Computed values

formula	symmetry	functional	remark	result
Rb4Ir4Pt4Ge3SiAs4	P4mm, tetragonal	r²SCAN	-	V/N 23 Å3/atom
LaPdSe	P4/nmm, tetragonal	r²SCAN	-	K0 75 GPa
Sc4Hf3ZrFe16	P-43m, cubic	r²SCAN	-	K0 136 GPa
CaAlB3O7	Cmme	HSE	-	net spin moment 0.0 Bohr magnetons per atom
TlGa2(OH)6F3	P-3c1, trigonal	HSE06+D3	-	calculated lowest direct bandgap 4.32 eV; calculated SOC-corrected band gap 4.31 eV; calculated density 4.95 g/cm^3; formation energy with respect to competing phases 45 meV atom⁻¹
Cs2Ta(O2)F5	P1, triclinic	r2SCAN+rVV10	-	E_form -3.0 eV atom⁻¹
zinc silicon nitride	Pmc21, orthorhombic	HSE	-	calculated lowest direct bandgap 4.19 eV; calculated density 4.93 g/cm^3; formation energy with respect to competing phases 77 meV atom⁻¹
KGaGe4Se10	I-4, tetragonal	HSE	-	calculated band gap Eg 2.6 eV
KTl3Cr2V2Cl10F2	P1, triclinic	HSE	-	calculated lowest direct bandgap 2.86 eV; calculated SOC-corrected band gap 2.49 eV
TlNbO4	C2/c, monoclinic	r²SCAN	-	net spin moment 0.0 Bohr magnetons per atom
Y2Zn3	Cmcm, orthorhombic	r²SCAN	the magnetic order is undecided	net spin moment 0.1 Bohr magnetons per atom
Li2CoN	C2/m, monoclinic	r²SCAN	-	elongation of the Wulff shape 1.63; flatness of the equilibrium crystal shape 1.11; surface area fraction of the dominant form on the equilibrium crystal shape 34 %; surface energy weighted by Wulff facet area fractions 0.71 J/m²; formation energy of a 5-nanometer particle -0.266 eV atom⁻¹; degree of sphericity of the equilibrium crystal habit 0.86